DFT results

At the DFT (r2SCAN) level, the ZnS(110)/Ga interface shows an energy per unit interface area of 0.38 J m⁻². At the DFT (r2SCAN) level, Zr2Ga on SiGe(001) shows an energy per unit interface area of -0.17 J m⁻². According to DFT (r2SCAN), the CdS(10-10)/Lu interface has an energy per unit interface area of -3.61 J m⁻². At the DFT (r2SCAN) level, the diamond(111)/RhBi interface shows an energy per unit interface area of 3.66 J m⁻². According to DFT (r2SCAN), the 3C-SiC(001)/PtSi interface has an energy per unit interface area of 1.04 J m⁻². According to DFT (r2SCAN), Er3Si5 on Si(111), with segregated F has an energy per unit interface area of -1.55 J m⁻². According to DFT (r2SCAN), the ZnO(0001)/Mg2La interface has an energy per unit interface area of -7.64 J m⁻². According to DFT (r2SCAN), the AlN(0001)/Sc5Sn3 interface has an energy per unit interface area of 1.32 J m⁻². According to DFT (r2SCAN), the ZnO(10-10)/ScGa2 interface has an energy per unit interface area of -0.72 J m⁻². At the DFT (r2SCAN) level, Pt3Sn on Ge(001) shows an energy per unit interface area of -0.12 J m⁻². At the DFT (r2SCAN) level, Cr on AlP(001) shows an energy per unit interface area of 1.51 J m⁻². According to DFT (r2SCAN), the Si(111)/Lu5Si3 interface, with segregated F has an energy per unit interface area of -0.87 J m⁻².